Computed values

Calculations on the (010) facet of palladium nickel silicide (PdNiSi2) [P2_1/m, no. 11] (8.5 Å film) with DFT-PBE (remark: doubtful: it includes the strain energy of another functional's geometry) yield a γ_surf of 1.65 J/m^2.
With PW91, we obtain for the (010) facet of tantalum tungsten nitride (TaWN2) [Pmc2_1, no. 26] (17.5 Å film) (remark: doubtful: it includes the strain energy of another functional's geometry) a γ_surf of 2.45 J/m^2.